First-principles data

Q: What does hybrid DFT (HSE06) give for Mn3Ag5 (P2/m, #10)?
A: The net magnetization is 0.00 μ_B/atom.

Task: estimate the AM05 result for Cr4Mg2CAs (P-3m1, #164).
Answer: net magnetization 0.00 μ_B/atom